According to r2SCAN, WAlS4 (C2/m) has an average S-site bond length (3 nearest neighbors) of 2.441 angstrom.

At the r²SCAN+D3(BJ) level, SnPt3S8 (No. 12) shows an average S-site bond length (3 nearest neighbors) of 2.431 angstrom.